Simulation summary

Q: What does DFT (PBEsol) give for Ag15P4S16Cl3 (I-43d) (+1.5% biaxial strain in the (110) plane) (remark: without LO-TO splitting)?
A: The highest zone-center phonon frequency is 533 cm-1.

Task: estimate the PET-MAD-S 1.6 (machine-learned potential) result for Cs1 H1 P1 (C2/m, #12) (remark: without LO-TO splitting).
Answer: highest zone-center phonon frequency 2231 cm-1

Q: What does DFT (PBEsol) give for BaSnS3 (Cmcm) (remark: without LO-TO splitting)?
A: The highest zone-center phonon frequency is 311 cm-1.

Task: estimate the GFN1-xTB (tight binding) result for Al1 B1 Ga3 P5 (R3m, #160) (remark: without LO-TO splitting).
Answer: highest zone-center phonon frequency 650 cm-1

Q: What does DFT (PBEsol) give for F2 H1 Li1 (R-3m, #166) (+4.5% biaxial strain in the (11-20) plane) (remark: without LO-TO splitting)?
A: The highest zone-center phonon frequency is 1722 cm-1.

Task: estimate the MACE-MPA-0 (machine-learned potential) result for NbIrSi (P-62m) (remark: without LO-TO splitting).
Answer: highest zone-center phonon frequency 368 cm-1

Q: What does PET-OMat-S+D3(BJ) (machine-learned potential) give for C5H8F4N2O (C2/c) (remark: without LO-TO splitting)?
A: The highest zone-center phonon frequency is 3052 cm-1.

Q: What does MACE-MPA-0 (machine-learned potential) give for the chromium iron gallium nitride Cr2FeGaN (P4/mmm, #123) (remark: without LO-TO splitting)?
A: The highest zone-center phonon frequency is 447 cm-1.